DFT results

| Formula | Theory | Remark | E_ads (negative if bound) [eV] |
|---|---|---|---|
| PH3 adsorbed on CsCl-type RuSi(110) with Ru/Si termination | RPBE//rev-vdW-DF2 | the same calculation in rev-vdW-DF2 missed its lab check; some starts fell apart, so it may be short-lived | -0.92 |